DFT results

## MgIn4Te4 (R-3m, No. 166)
r²SCAN+rVV10 results
formation energy per atom: -0.47 eV per atom